Simulation summary

Formula, Space group, Functional, Remark, Energy of formation [eV/atom]
Co3Pt3MoTi, "P-4m2, No. 115", revTPSS, doubtful: it includes the strain energy of another functional's geometry, -0.31